Simulation summary

| crystal | symmetry | theory | refractive index at 589 nm (along a) | refractive index at 589 nm (along b) | refractive index at 589 nm (along c) |
|---|---|---|---|---|---|
| CdCoSnO4 | Imma | r2SCAN+U shifted to the HSE06 gap | 2.04 | 2.10 | 2.07 |